Relaxed structures from a DFT study of Ga on Al's site near the interface of Al2O3 on Al0.25Ga0.75N(0001)

They can include metastable forms and reference structures, such as a clean host or a free molecule. Learned potentials proposed many of the starting structures, and made any amorphous part.

A periodic cell (Al70Ga57H4N75O79, charge -1, net moment 1 μB), relaxed in r2SCAN:
285
Lattice="11.4785 0 0 -0.4415 11.47 0 -0.3357 -0.4538 23.5157" pbc="T T T"
N 3.491 0.885 0.009
N 5.574 3.177 0.031
N 8.718 2.397 0.148
N 2.525 4 0.115
N 10.944 4.795 0.115
N 7.839 5.495 0.062
N 0.799 10.091 0.058
N 0.352 1.682 0.191
N 4.706 6.29 0.205
N 6.915 8.593 0.184
N 6.532 0.163 0.313
N 1.732 7.081 0.273
N 10.037 7.843 0.327
N 3.944 9.327 0.254
N 9.109 10.92 0.332
Al 5.171 1.459 0.725
Ga 2.178 2.178 0.721
Ga 7.345 3.719 0.688
Ga 10.471 3.004 0.75
Ga 4.317 4.462 0.767
Ga 1.217 5.254 0.805
Ga 9.565 6 0.814
Ga 6.535 6.762 0.784
Al 3.481 7.573 0.848
Ga 2.561 10.625 0.76
Ga 10.954 11.34 0.807
Al 8.278 0.719 0.881
Ga 0.352 8.353 0.853
Ga 8.662 9.091 0.904
Al 5.661 9.836 0.861
N 5.166 1.392 2.668
N 2.149 2.167 2.695
N 10.51 2.968 2.701
N 7.391 3.726 2.684
N 4.31 4.489 2.724
N 6.516 6.798 2.736
N 3.391 7.559 2.732
N 5.655 9.893 2.745
N 2.546 10.669 2.719
N 10.943 11.371 2.748
N 8.232 0.683 2.758
N 1.233 5.305 2.755
N 9.605 6.013 2.765
N 0.389 8.306 2.792
N 8.718 9.09 2.817
Al 6.496 0.183 3.341
Al 3.438 0.932 3.335
Ga 5.633 3.193 3.321
Ga 2.542 3.975 3.343
Ga 3.863 9.364 3.349
Ga 0.361 1.698 3.354
Ga 8.729 2.476 3.354
Ga 10.944 4.745 3.381
Ga 7.825 5.501 3.361
Ga 4.746 6.282 3.354
Al 1.677 7.044 3.376
Ga 10.064 7.806 3.385
Ga 6.946 8.579 3.408
Ga 0.803 10.116 3.397
Ga 9.158 10.892 3.394
N 6.518 0.177 5.24
N 3.403 0.894 5.252
N 0.309 1.721 5.313
N 8.782 2.475 5.313
N 5.643 3.212 5.279
N 2.542 3.975 5.296
N 10.924 4.703 5.341
N 7.807 5.543 5.315
N 4.793 6.314 5.311
N 1.662 7.035 5.273
N 10.031 7.838 5.336
N 3.837 9.386 5.3
N 0.824 10.126 5.344
N 9.168 10.836 5.346
N 6.986 8.56 5.359
Ga 8.283 0.68 5.927
Ga 5.173 1.428 5.903
Ga 2.096 2.191 5.944
Al 10.502 2.956 5.948
Ga 7.413 3.731 5.919
Ga 4.317 4.505 5.891
Ga 9.604 6.024 5.923
Al 6.527 6.805 5.912
Ga 3.426 7.58 5.917
Ga 0.345 8.326 5.939
Al 8.732 9.085 5.933
Ga 5.63 9.867 5.917
Al 2.549 10.631 5.925
Ga 11.385 -0.083 5.962
Ga 1.221 5.253 5.95
N 4.27 4.495 7.834
N 6.533 6.807 7.8
N 8.753 9.098 7.83
N 2.568 10.606 7.826
N -0.058 -0.051 7.923
N 8.285 0.706 7.888
N 5.16 1.445 7.856
N 2.058 2.227 7.926
N 10.497 2.902 7.86
N 7.44 3.698 7.876
N 1.253 5.224 7.928
N 9.618 6.011 7.867
N 3.433 7.625 7.872
N 0.347 8.316 7.889
N 5.584 9.876 7.867
Ga 5.629 3.235 8.441
Ga 4.757 6.299 8.414
Ga 6.962 8.617 8.442
Ga 6.503 0.193 8.504
Ga 3.396 0.921 8.51
Al 0.33 1.689 8.542
Al 8.75 2.447 8.465
Al 2.573 3.969 8.479
Ga 10.909 4.717 8.506
Ga 7.841 5.523 8.47
Ga 1.679 7.052 8.508
Ga 10.058 7.792 8.509
Al 3.856 9.379 8.472
Ga 0.808 10.095 8.537
Ga 9.194 10.884 8.502
N 4.769 6.28 10.337
N 8.779 2.465 10.352
N 5.606 3.27 10.382
N 2.659 3.979 10.391
N 7.814 5.536 10.423
N 6.938 8.697 10.38
N 3.858 9.416 10.372
N 6.465 0.205 10.471
N 3.371 0.887 10.485
N 0.303 1.682 10.494
N 10.878 4.693 10.483
N 1.695 7.029 10.487
N 10.063 7.759 10.46
N 0.854 10.046 10.507
N 9.215 10.882 10.453
Ga 7.409 3.715 10.918
Ga 1.238 5.198 10.886
Ga 5.125 1.512 11.03
Al 10.461 2.929 11.044
Al 4.385 4.564 10.983
Ga 6.505 6.864 10.959
Ga 3.495 7.598 10.974
Ga 8.748 9.105 11.001
Al 5.598 9.909 10.989
Ga 8.283 0.683 11.067
Ga 2.086 2.228 11.058
Ga 0.342 8.256 11.146
Al 2.555 10.599 11.114
Ga -0.058 -0.184 11.185
Ga 9.544 6.007 11.176
H 8.317 0.703 12.603
O 4.75 4.768 12.747
O 1.173 4.99 12.721
O 6.596 7.336 12.731
O 5.346 9.906 12.732
O 7.34 3.363 12.757
O 3.878 7.481 12.781
O 9.064 8.956 12.828
O 4.735 2.023 12.857
O 10.411 2.972 12.876
O 2.596 10.786 12.915
O 1.873 2.421 12.983
O 9.002 6.102 13.016
O -0.246 10.721 12.996
O 0.235 7.877 13.058
Al 5.689 3.389 13.618
Al 8.156 7.639 13.556
Al 8.77 2.85 13.744
Al 0.525 3.56 13.66
Al 5.324 8.291 13.694
Al 3.993 6.032 13.799
Al 0.839 6.372 13.781
Al 4.178 10.737 13.83
Al 10.575 9.185 13.943
Al 3.315 2.176 13.986
Al 1.149 11.155 14.18
O 8.696 1.29 14.643
O -0.362 5.344 14.593
O 2.41 6.174 14.651
O 5.553 0.398 14.823
O 4.131 3.557 14.837
Al 9.34 5.699 14.797
O 6.968 8.563 14.757
O 5.099 6.774 14.925
O 4.25 9.309 14.867
O 3.104 0.702 15.003
O 0.454 0.817 15.039
O 9.611 7.602 14.988
O 6.666 2.914 15.089
O 9.013 3.949 15.059
O 0.761 9.66 15.129
O 9.48 10.195 15.116
Al 10.187 0.446 15.239
Al 7.047 1.091 15.443
O 0.887 3.361 15.39
O 7.524 5.864 15.513
Al 8.009 9.546 15.844
Al 6.51 7.241 16.011
Al 7.466 4.158 16.157
Al -0.089 4.757 16.326
Al 4.51 0.764 16.354
Al 2.361 6.371 16.416
O 7.266 11.008 16.415
Al 0.586 1.934 16.549
Al 4.331 3.879 16.578
Al 4.039 9.041 16.557
O 2.528 8.114 16.735
O 10.36 1.241 16.783
O 9.756 5.692 16.814
Al 0.997 9.118 16.776
O 0.735 6.189 16.851
Al 9.662 7.478 16.895
O 6.153 1.344 17.046
O 7.996 8.169 16.978
O 3.819 2.28 17.132
O 5.907 4.45 17.214
O 5.318 7.958 17.225
O 3.246 5.122 17.291
O 10.812 8.786 17.299
O 3.954 10.67 17.299
O -0.132 3.429 17.542
O 8.411 3.767 17.671
Al 7.14 0.269 17.938
Ga 9.561 2.405 17.933
O 1.532 1.313 17.985
O 1.573 9.807 18.368
Al 9.065 5.286 18.562
O 8.444 1.064 18.713
Al 3.276 2.236 18.817
O 9.721 7.126 18.86
Al 5.066 7.582 18.945
Al 5.887 4.552 19.044
Al 10.275 9.204 18.975
Al 1.521 -0.083 19.102
O 5.888 10.682 19.09
O 2.111 3.588 19.219
Al 2.92 5.222 19.245
O 8.682 10.006 19.21
Al 4.074 10.563 19.221
O -0.632 10.918 19.181
Al 0.277 3.374 19.336
O 4.642 5.92 19.294
O 3.737 8.725 19.261
O 1.677 6.558 19.353
O 3.405 0.527 19.474
O 10.578 2.054 19.513
O 4.795 3.191 19.524
O 10.63 4.848 19.474
Al 1.941 8.363 19.527
Al 9.851 0.387 19.575
O 7.515 5.147 19.581
Al -0.188 6.572 19.694
Al 7.108 9.595 19.726
O 6.496 8.002 19.807
O 0.116 8.425 19.951
O 1.582 -0.346 21.016
O 6.707 1.987 21.215
O 0.54 3.547 21.214
O 3.037 5.044 21.171
O 3.977 10.523 21.19
O 9.295 0.52 21.301
O 2.043 8.583 21.345
O 3.398 2.206 21.42
Al 5.223 2.85 21.422
O 5.782 4.676 21.422
O 8.923 3.764 21.464
Al 7.579 5.048 21.519
O 10.805 6.282 21.452
O 7.227 9.674 21.495
Al 3.18 0.377 21.551
O 8.013 6.844 21.606
O 4.814 7.555 21.592
O 10.015 9.193 21.618
Al 0.468 9.517 21.631
Al 10.579 4.462 21.724
Al 8.326 2.031 21.769
Al 2.232 3.559 21.75
Al 6.617 7.989 21.759
Al 4.46 5.81 21.858
Al 3.663 8.917 21.909
Al 9.622 7.457 22.019
Al 8.74 10.389 22.033
H 0.008 1.204 22.684
H 6.225 -0.309 22.802
H 1.363 6.649 22.768

A periodic cell (Al70Ga57H4N75O79), relaxed in r2SCAN:
285
Lattice="11.4785 0 0 -0.4415 11.47 0 -0.3357 -0.4538 23.5157" pbc="T T T"
N 3.487 0.885 0.017
N 5.573 3.177 0.045
N 2.524 3.999 0.12
N 10.942 4.793 0.118
N 7.838 5.494 0.071
N 0.797 10.09 0.065
N 0.35 1.681 0.198
N 8.717 2.397 0.155
N 4.704 6.289 0.212
N 6.914 8.591 0.19
N 6.53 0.162 0.319
N 1.729 7.08 0.28
N 10.035 7.841 0.333
N 3.941 9.327 0.258
N 9.107 10.918 0.336
Al 5.17 1.457 0.729
Ga 2.176 2.179 0.721
Ga 7.343 3.718 0.69
Ga 10.469 3.004 0.752
Ga 4.316 4.461 0.769
Ga 1.214 5.252 0.804
Ga 9.564 5.998 0.815
Ga 6.533 6.761 0.785
Al 3.479 7.572 0.85
Ga 2.56 10.623 0.761
Ga 10.951 11.338 0.808
Al 8.277 0.718 0.883
Ga 0.349 8.352 0.855
Ga 8.66 9.089 0.905
Al 5.659 9.835 0.862
N 5.164 1.391 2.674
N 2.146 2.167 2.699
N 10.508 2.967 2.706
N 7.391 3.724 2.69
N 4.308 4.488 2.73
N 6.516 6.797 2.74
N 3.389 7.558 2.736
N 5.653 9.891 2.749
N 2.545 10.668 2.723
N 8.232 0.681 2.762
N 1.232 5.302 2.758
N 9.605 6.011 2.768
N 0.387 8.305 2.796
N 8.717 9.088 2.82
N 10.942 11.37 2.752
Al 6.495 0.182 3.341
Al 3.436 0.931 3.336
Ga 5.631 3.191 3.32
Ga 2.54 3.974 3.343
Ga 3.862 9.363 3.348
Ga 0.359 1.697 3.354
Ga 8.728 2.474 3.355
Ga 10.943 4.744 3.38
Ga 7.824 5.5 3.36
Ga 4.745 6.281 3.353
Al 1.675 7.043 3.376
Ga 10.062 7.804 3.384
Ga 6.944 8.578 3.408
Ga 0.802 10.114 3.397
Ga 9.156 10.89 3.393
N 6.516 0.177 5.242
N 3.4 0.894 5.254
N 0.308 1.72 5.313
N 8.779 2.474 5.315
N 5.641 3.212 5.28
N 2.538 3.974 5.297
N 10.923 4.703 5.341
N 7.806 5.542 5.314
N 4.79 6.313 5.311
N 1.66 7.033 5.274
N 10.03 7.836 5.335
N 3.835 9.385 5.3
N 0.821 10.124 5.343
N 9.167 10.836 5.346
N 6.984 8.56 5.359
Ga 8.281 0.678 5.925
Ga 5.171 1.427 5.901
Ga 2.094 2.189 5.943
Al 10.5 2.955 5.947
Ga 7.411 3.731 5.917
Ga 4.315 4.504 5.888
Ga 1.218 5.252 5.949
Ga 9.602 6.023 5.92
Al 6.526 6.804 5.91
Ga 3.425 7.579 5.915
Ga 0.343 8.325 5.936
Al 8.73 9.084 5.931
Ga 5.628 9.866 5.915
Al 2.547 10.63 5.924
Ga 11.385 -0.084 5.96
N 4.269 4.494 7.83
N 6.533 6.806 7.797
N 8.752 9.096 7.827
N 2.566 10.605 7.825
N -0.06 -0.053 7.919
N 8.284 0.704 7.885
N 5.159 1.444 7.853
N 2.056 2.226 7.922
N 10.497 2.902 7.859
N 7.438 3.697 7.872
N 1.25 5.224 7.926
N 9.617 6.01 7.863
N 3.431 7.622 7.868
N 0.346 8.314 7.886
N 5.584 9.874 7.863
Ga 5.627 3.234 8.438
Ga 4.757 6.298 8.412
Ga 6.961 8.616 8.44
Ga 6.502 0.191 8.501
Ga 3.394 0.92 8.508
Al 0.329 1.686 8.54
Al 8.748 2.446 8.463
Al 2.572 3.968 8.476
Ga 10.906 4.717 8.504
Ga 7.839 5.522 8.467
Ga 1.678 7.052 8.504
Ga 10.056 7.791 8.506
Al 3.855 9.377 8.47
Ga 0.807 10.093 8.534
Ga 9.193 10.882 8.5
N 8.777 2.464 10.348
N 4.767 6.279 10.331
N 5.604 3.269 10.375
N 2.654 3.979 10.386
N 7.812 5.534 10.417
N 6.938 8.695 10.375
N 3.855 9.415 10.367
N 9.213 10.882 10.448
N 6.462 0.205 10.465
N 3.368 0.888 10.479
N 0.302 1.68 10.491
N 10.877 4.694 10.477
N 1.694 7.029 10.479
N 10.062 7.757 10.453
N 0.851 10.044 10.501
Ga 7.406 3.713 10.916
Ga 1.237 5.2 10.885
Ga 5.123 1.513 11.027
Al 10.459 2.928 11.043
Al 4.383 4.562 10.981
Ga 6.503 6.862 10.958
Ga 3.496 7.598 10.972
Ga 8.747 9.104 11.001
Al 5.596 9.907 10.988
Ga 8.28 0.683 11.066
Ga 2.084 2.228 11.06
Ga 0.34 8.255 11.142
Al 2.553 10.598 11.111
Ga -0.061 -0.186 11.183
Ga 9.541 6.007 11.172
H 8.314 0.693 12.602
O 4.748 4.766 12.741
O 1.173 4.994 12.715
O 6.6 7.337 12.726
O 5.342 9.907 12.728
O 4.731 2.022 12.848
O 7.338 3.361 12.75
O 3.878 7.48 12.775
O 9.068 8.953 12.822
O 10.409 2.975 12.87
O 2.594 10.784 12.908
O 1.87 2.425 12.977
O 9.008 6.1 13.006
O 0.238 7.874 13.045
O -0.245 10.722 12.987
Al 5.687 3.386 13.617
Al 8.159 7.636 13.557
Al 8.766 2.849 13.744
Al 0.519 3.568 13.663
Al 5.326 8.292 13.694
Al 3.995 6.032 13.797
Al 0.841 6.373 13.782
Al 4.175 10.738 13.83
Al 10.576 9.184 13.944
Al 3.312 2.174 13.983
Al 1.147 11.153 14.181
O 8.696 1.286 14.637
O -0.359 5.335 14.585
O 2.413 6.174 14.647
O 5.552 0.401 14.819
O 4.132 3.554 14.832
Al 9.343 5.696 14.794
O 6.97 8.563 14.752
O 5.102 6.775 14.92
O 4.25 9.309 14.864
O 3.103 0.697 14.996
O 0.453 0.812 15.041
O 9.617 7.597 14.98
O 6.67 2.913 15.083
O 9.015 3.948 15.056
O 0.755 9.652 15.121
O 9.479 10.193 15.111
Al 10.185 0.444 15.242
Al 7.047 1.089 15.441
O 0.888 3.358 15.389
O 7.527 5.865 15.504
Al 8.008 9.546 15.842
Al 6.512 7.241 16.009
Al 7.468 4.159 16.153
Al -0.087 4.757 16.327
Al 4.511 0.763 16.353
Al 2.363 6.372 16.413
O 7.267 11.009 16.416
Al 0.585 1.934 16.551
Al 4.328 3.879 16.575
Al 4.041 9.041 16.555
O 2.529 8.115 16.732
O 10.357 1.245 16.783
O 9.758 5.689 16.811
O 0.733 6.197 16.836
Al 0.996 9.114 16.773
Al 9.664 7.475 16.893
O 6.154 1.345 17.043
O 7.998 8.166 16.973
O 3.817 2.279 17.127
O 5.905 4.451 17.207
O 5.319 7.956 17.224
O 3.242 5.12 17.29
O 10.81 8.786 17.298
O 3.952 10.67 17.299
O -0.13 3.431 17.545
O 8.409 3.768 17.67
Al 7.138 0.27 17.938
Ga 9.557 2.405 17.936
O 1.533 1.315 17.989
O 1.57 9.805 18.368
Al 9.064 5.284 18.563
O 8.441 1.063 18.718
Al 3.27 2.232 18.811
O 9.72 7.12 18.859
Al 5.065 7.582 18.944
Al 5.885 4.55 19.035
Al 10.275 9.207 18.972
Al 1.52 -0.085 19.103
O 5.886 10.682 19.092
O 2.111 3.587 19.228
Al 2.918 5.223 19.246
O 8.682 10.005 19.221
Al 4.073 10.562 19.222
O -0.634 10.92 19.183
Al 0.276 3.372 19.339
O 4.641 5.918 19.296
O 3.735 8.723 19.267
O 1.671 6.557 19.352
O 3.402 0.527 19.479
O 10.574 2.055 19.517
O 4.795 3.19 19.524
O 10.627 4.844 19.485
Al 1.937 8.361 19.528
Al 9.849 0.387 19.58
O 7.511 5.143 19.584
Al -0.192 6.572 19.698
Al 7.105 9.596 19.73
O 6.492 8.003 19.812
O 0.111 8.426 19.955
O 1.579 -0.347 21.022
O 6.703 1.982 21.228
O 0.539 3.541 21.221
O 3.034 5.047 21.177
O 3.975 10.523 21.196
O 9.296 0.52 21.308
O 2.038 8.58 21.349
O 3.401 2.206 21.431
Al 5.22 2.851 21.416
O 5.78 4.674 21.434
O 8.919 3.763 21.472
Al 7.575 5.045 21.517
O 10.804 6.282 21.459
O 7.223 9.673 21.502
Al 3.179 0.377 21.551
O 8.01 6.841 21.613
O 4.813 7.553 21.602
O 10.015 9.191 21.63
Al 0.465 9.516 21.631
Al 10.577 4.46 21.72
Al 8.324 2.029 21.772
Al 2.232 3.558 21.75
Al 6.614 7.988 21.76
Al 4.458 5.809 21.861
Al 3.66 8.916 21.909
Al 9.62 7.455 22.023
Al 8.738 10.387 22.034
H 0.005 1.204 22.692
H 6.224 -0.309 22.808
H 1.36 6.649 22.774

A periodic cell (Al70Ga57H4N75O79), relaxed in HSE06:
285
Lattice="11.4785 0 0 -0.4415 11.47 0 -0.3357 -0.4538 23.5157" pbc="T T T"
N 3.486 0.887 0.019
N 5.571 3.179 0.052
N 2.525 3.999 0.118
N 10.944 4.793 0.124
N 7.837 5.495 0.078
N 0.798 10.092 0.071
N 0.351 1.682 0.208
N 8.718 2.398 0.163
N 4.704 6.291 0.216
N 6.914 8.593 0.195
N 6.529 0.163 0.326
N 1.729 7.082 0.288
N 10.036 7.843 0.336
N 3.94 9.329 0.259
N 9.109 10.92 0.338
Al 5.168 1.459 0.732
Ga 2.178 2.18 0.725
Ga 7.342 3.718 0.693
Ga 10.47 3.005 0.759
Ga 4.314 4.463 0.772
Ga 1.217 5.253 0.807
Ga 9.564 5.999 0.815
Ga 6.532 6.763 0.788
Ga 2.561 10.626 0.763
Ga 10.951 11.34 0.813
Al 8.277 0.718 0.888
Al 3.48 7.574 0.855
Ga 0.35 8.353 0.858
Ga 8.66 9.092 0.906
Al 5.658 9.836 0.867
N 5.163 1.394 2.677
N 2.146 2.17 2.702
N 10.508 2.97 2.712
N 7.391 3.726 2.694
N 4.307 4.49 2.732
N 6.515 6.799 2.743
N 3.391 7.561 2.741
N 2.544 10.669 2.725
N 8.234 0.682 2.766
N 1.232 5.302 2.761
N 9.605 6.013 2.77
N 0.386 8.307 2.799
N 8.717 9.09 2.822
N 5.652 9.891 2.753
N 10.941 11.371 2.756
Al 6.495 0.183 3.341
Al 3.435 0.932 3.338
Ga 5.631 3.193 3.321
Ga 2.542 3.976 3.346
Ga 3.861 9.367 3.35
Ga 0.359 1.698 3.356
Ga 8.727 2.476 3.356
Ga 10.943 4.747 3.383
Ga 7.824 5.502 3.361
Ga 4.745 6.283 3.354
Al 1.675 7.044 3.377
Ga 10.061 7.806 3.385
Ga 6.945 8.579 3.409
Ga 0.803 10.116 3.4
Ga 9.156 10.889 3.395
N 6.517 0.179 5.242
N 3.4 0.898 5.256
N 0.308 1.722 5.314
N 8.778 2.476 5.316
N 5.64 3.214 5.281
N 2.539 3.976 5.299
N 10.923 4.706 5.343
N 7.806 5.544 5.315
N 4.79 6.314 5.312
N 1.66 7.035 5.276
N 10.031 7.838 5.337
N 3.835 9.387 5.301
N 0.821 10.127 5.345
N 9.168 10.839 5.348
N 6.984 8.562 5.359
Ga 8.282 0.68 5.924
Ga 5.171 1.429 5.899
Ga 2.092 2.192 5.944
Al 10.5 2.958 5.946
Ga 7.41 3.733 5.917
Ga 4.316 4.506 5.889
Ga 1.219 5.253 5.949
Ga 9.6 6.026 5.922
Al 6.526 6.806 5.91
Ga 3.425 7.582 5.914
Ga 0.343 8.327 5.936
Al 8.731 9.085 5.931
Ga 5.628 9.869 5.913
Al 2.547 10.632 5.923
Ga 11.385 -0.081 5.962
N 4.269 4.497 7.831
N 6.532 6.808 7.798
N 8.752 9.1 7.828
N 2.565 10.608 7.824
N -0.059 -0.05 7.92
N 8.284 0.706 7.884
N 5.158 1.446 7.852
N 2.057 2.228 7.922
N 10.497 2.906 7.858
N 7.436 3.701 7.87
N 1.25 5.227 7.926
N 9.617 6.012 7.864
N 3.432 7.624 7.868
N 0.347 8.316 7.885
N 5.584 9.878 7.861
Ga 5.625 3.236 8.436
Ga 4.757 6.299 8.412
Ga 6.96 8.619 8.437
Ga 6.5 0.194 8.499
Ga 3.394 0.922 8.506
Al 0.329 1.69 8.54
Al 8.748 2.45 8.457
Al 2.571 3.971 8.476
Ga 10.906 4.719 8.502
Ga 7.84 5.524 8.466
Ga 1.679 7.054 8.504
Ga 10.057 7.794 8.503
Al 3.856 9.38 8.465
Ga 0.808 10.095 8.533
Ga 9.193 10.887 8.499
N 8.777 2.473 10.341
N 4.769 6.28 10.332
N 5.603 3.272 10.373
N 2.653 3.982 10.386
N 7.811 5.538 10.416
N 6.938 8.7 10.371
N 3.855 9.417 10.362
N 9.215 10.885 10.447
N 6.463 0.209 10.462
N 3.367 0.892 10.475
N 0.303 1.682 10.491
N 10.876 4.7 10.474
N 1.695 7.031 10.477
N 10.062 7.761 10.45
N 0.851 10.045 10.499
Ga 7.404 3.717 10.913
Ga 1.236 5.202 10.885
Ga 5.122 1.515 11.021
Al 10.458 2.934 11.038
Al 4.383 4.563 10.981
Ga 6.504 6.869 10.957
Ga 3.497 7.6 10.966
Ga 8.748 9.108 10.998
Al 5.594 9.911 10.984
Ga 8.283 0.691 11.054
Ga 2.085 2.232 11.059
Ga 0.341 8.256 11.141
Al 2.554 10.602 11.106
Ga -0.058 -0.184 11.179
Ga 9.539 6.012 11.168
H 8.326 0.726 12.595
O 7.334 3.362 12.746
O 4.741 4.763 12.747
O 1.162 4.993 12.713
O 6.606 7.351 12.722
O 5.335 9.916 12.724
O 4.735 2.018 12.842
O 3.888 7.487 12.767
O 9.076 8.955 12.819
O 10.406 2.978 12.865
O 2.593 10.787 12.903
O 1.878 2.429 12.978
O 9.008 6.11 13.004
O 0.242 7.872 13.044
O -0.239 10.723 12.986
Al 5.686 3.378 13.618
Al 8.164 7.644 13.555
Al 8.759 2.85 13.742
Al 0.515 3.566 13.658
Al 5.331 8.303 13.688
Al 4.005 6.047 13.788
Al 0.842 6.37 13.783
Al 4.168 10.745 13.832
Al 10.582 9.187 13.94
Al 3.32 2.161 13.978
Al 1.147 11.145 14.181
O 8.704 1.287 14.633
O -0.362 5.342 14.584
O 2.422 6.173 14.636
O 6.977 8.569 14.748
O 5.558 0.403 14.816
O 4.145 3.527 14.838
Al 9.341 5.703 14.792
O 5.109 6.789 14.912
O 4.256 9.315 14.863
O 3.118 0.682 14.986
O 0.464 0.806 15.049
O 9.011 3.957 15.047
O 9.61 7.602 14.98
O 6.684 2.911 15.077
O 0.753 9.645 15.121
O 9.489 10.198 15.105
Al 10.193 0.447 15.239
Al 7.056 1.086 15.436
O 0.866 3.356 15.385
O 7.527 5.869 15.515
Al 8.023 9.545 15.832
Al 6.517 7.252 16.002
Al 7.474 4.161 16.152
Al -0.089 4.758 16.322
Al 4.524 0.756 16.351
Al 2.371 6.364 16.405
O 7.28 11.007 16.404
Al 0.583 1.938 16.555
Al 4.335 3.863 16.58
Al 4.044 9.038 16.552
O 2.534 8.11 16.724
O 10.361 1.258 16.774
O 9.762 5.69 16.809
O 0.742 6.195 16.819
Al 0.995 9.098 16.769
Al 9.66 7.472 16.894
O 6.165 1.334 17.036
O 8 8.174 16.969
O 3.825 2.265 17.134
O 5.91 4.436 17.211
O 5.321 7.955 17.223
O 3.247 5.111 17.285
O 10.809 8.779 17.3
O 3.959 10.665 17.299
O -0.123 3.437 17.549
O 8.42 3.771 17.666
Al 7.148 0.257 17.927
Ga 9.561 2.404 17.937
O 1.532 1.32 17.998
O 1.564 9.796 18.364
Al 9.068 5.281 18.564
O 8.451 1.05 18.706
Al 3.268 2.229 18.815
O 9.72 7.111 18.856
Al 5.064 7.584 18.944
Al 5.885 4.55 19.037
Al 10.283 9.211 18.971
Al 1.524 -0.089 19.101
O 5.892 10.678 19.087
O 2.114 3.586 19.237
Al 2.921 5.221 19.246
O 8.69 9.999 19.238
Al 4.075 10.559 19.219
O -0.632 10.923 19.184
Al 0.277 3.372 19.34
O 4.642 5.92 19.291
O 3.732 8.723 19.266
O 1.669 6.556 19.351
O 3.401 0.521 19.478
O 10.571 2.057 19.514
O 4.794 3.194 19.529
O 10.628 4.842 19.488
Al 1.934 8.36 19.529
Al 9.85 0.387 19.584
O 7.513 5.134 19.587
Al -0.196 6.57 19.7
Al 7.109 9.597 19.737
O 6.484 8.01 19.819
O 0.108 8.422 19.958
O 1.582 -0.352 21.021
O 6.705 1.999 21.237
O 0.54 3.545 21.221
O 3.038 5.047 21.177
O 3.974 10.521 21.195
O 9.291 0.523 21.31
O 2.037 8.579 21.349
O 3.403 2.202 21.43
Al 5.219 2.857 21.419
O 5.779 4.679 21.439
Al 3.179 0.373 21.55
O 8.92 3.765 21.483
Al 7.575 5.044 21.522
O 10.796 6.281 21.459
O 7.227 9.671 21.506
O 8.007 6.842 21.617
O 4.811 7.554 21.607
O 10.019 9.192 21.639
Al 0.467 9.516 21.636
Al 2.235 3.558 21.745
Al 10.577 4.461 21.724
Al 8.322 2.034 21.783
Al 6.612 7.989 21.765
Al 4.458 5.81 21.867
Al 3.658 8.916 21.908
Al 9.617 7.456 22.026
Al 8.74 10.387 22.034
H 0.005 1.205 22.705
H 6.223 -0.311 22.818
H 1.365 6.653 22.784
